First-principles data

MgAg2SiSSe3 in Cm, Br substituting for Se (site 1 of 2), 1 in 12
functional: HSE06
calculated widest DOS gap near the Fermi level E_F: 0.947 eV
calculated occupied-unoccupied gap: 0.947 eV
net spin magnetic moment per cell: 1 Bohr magnetons
largest local spin magnetic moment μ_spin: 0.255 Bohr magnetons

Ta5Mn4Fe in P4/mmm
functional: PBEsol
C13: 148.8 GPa
C33: 474.1 GPa
C44: 82.85 GPa
largest local spin magnetic moment μ_spin: 0.793 Bohr magnetons
Poisson's ratio ν_H in the Hill approximation: 0.314
aggregate compressional wave velocity V_P: 5.330 km/s

SnAlBaH in P3m1, #156, (11-20) slab, 4.6-Å-thick slab
functional: mTASK
VBM depth below vacuum: 3.32 eV

Ag2Te3Mo3O16 in C2, #5
functional: PBEsol
calculated widest DOS gap near the Fermi level E_F: 1.580 eV
calculated occupied-unoccupied gap: 1.580 eV
lab value: band gap 2.85 eV

CuCaF5 in C2/c, #15
functional: r²SCAN+D3(BJ)-ATM
remark: not the ground state
calculated widest DOS gap near the Fermi level E_F: 5.136 eV
calculated occupied-unoccupied gap: 0.514 eV

Al5Ga2As4Sb3 in R3m, #160, V_Sb (q = 0) defect (site 3 of 3), pure-element reservoirs, 42-atom supercell
functional: HSE06
remark: doubtful: it includes the strain energy of another functional's geometry
formation enthalpy: 3.40 eV

SiTe in Cmc21, sheet, 3 layers
functional: HISS+SOC
VBM depth below vacuum: 5.04 eV

W2Ti in Fd-3m, #227
functional: LDA
N(E) within ~0.4 eV of E_F: 0.550 states/eV per atom

GaCu2La2 in C2/m, #12, V_La (q = 0) defect, pure-element reservoirs, 35-atom supercell
functional: MACE-MPA-0 (machine-learned potential)
remark: doubtful: it relaxed to a cell whose proportions differ from the given one's by over 8%
formation enthalpy: 1.80 eV

InCa3N3 in P63/m, #176
functional: r²SCAN+D4
calculated widest DOS gap near the Fermi level E_F: 0.917 eV
calculated occupied-unoccupied gap: 0.917 eV

Li2CN2 in I4/mmm, (100) surface, 5.5 Å film
functional: PBE0@PBE
calculated direct gap E_g,dir: 5.139 eV

AlAg5, (11-20) thin film, t_film ≈ 9 Å, surface ∥ parent {110}_cubic
functional: HSE06
N(E) within ~0.2 eV of E_F: 0.322 states/eV per atom

Al5InSc6 in Immm, #71, In_Al (q = 0) defect (site 1 of 3), pure-element reservoirs, 24-atom supercell
functional: LDA
remark: doubtful: it includes the strain energy of another functional's geometry
formation enthalpy: -0.10 eV

MoW5Ta4 in P4/mmm, #123
functional: r2SCAN
ΔE_f: -0.10 eV atom⁻¹

NiPd2Pt2Fe5 in P4mm, #99, (110) slab, 7.5-Å-thick slab
functional: r2SCAN
net magnetic moment μ: 1.81 μB per atom

Nb7S12 in C2/m, #12
functional: r²SCAN+D3(BJ)
average layer-to-layer distance: 12.28 Å

Zr5TaAsN5 in P1, middle pair
functional: LDA
N(E) within ~0.4 eV of E_F: 0.341 states/eV per atom

TaMo3 in P4/mmm
functional: r2SCAN
N(E) within ~0.4 eV of E_F: 0.503 states/eV per atom

In8P7Sb in R3m, #160, V_In (q = 0) defect (site 1 of 8), pure-element reservoirs, 48-atom supercell
functional: SevenNet-0 (machine-learned potential)
formation enthalpy: 2.81 eV

CrMo2VN4 in P3m1, #156, Ti_V defect, on 1 of 4 sublattice sites
functional: PBEsol
remark: doubtful
largest local spin magnetic moment μ_spin: 1.131 Bohr magnetons

In5AlP4Sb2 in Pmm2, neutral In-on-P antisite (site 1 of 3), 24-atom cell
functional: DD-r²SCANH
largest local spin magnetic moment μ_spin: 0.000 Bohr magnetons

AlB2P2Sb in P3m1, #156
functional: PBEsol
bulk elastic modulus: 107 GPa

KRb2At3 in P-3m1, #164, (11-20) slab, 7.8-Å-thick slab
functional: rev-vdW-DF2
CBM depth below vacuum: 2.54 eV

Mo5CrZrP4 in Amm2, #38
functional: PBEsol
ΔE_f: -0.66 eV atom⁻¹